r2SCAN+rVV10 run on AgVP2S6 (P2/c) finished: energy of exfoliation = 16.4 meV/Å^2, exfoliation energy per atom = 52 meV per atom, single-layer ionization energy (IE) = 6.19 eV, single-layer electron affinity = 5.55 eV, layer height h from lowest to highest nucleus = 3.71 Å
r2SCAN+rVV10 run on CaSeO3 (P2_1/c) finished: energy of exfoliation = 15.2 meV/Å^2, exfoliation energy per atom = 40 meV per atom, exfoliation energy for a more favorable stacking order = 15.5 meV/Å^2, single-layer ionization energy (IE) = 6.31 eV
r2SCAN+rVV10 run on CuCrP2Se6 (C2) finished: energy of exfoliation = 17.6 meV/Å^2, exfoliation energy per atom = 59 meV per atom, single-layer ionization energy (IE) = 5.26 eV, single-layer electron affinity = 4.30 eV
r2SCAN+rVV10 run on CaLaCo (C2/m) finished: energy of exfoliation = 69.8 meV/Å^2, exfoliation energy per atom = 281 meV per atom, monolayer work function = 3.05 eV, layer height h from lowest to highest nucleus = 4.71 Å, interlayer d-spacing of the bulk = 7.31 Å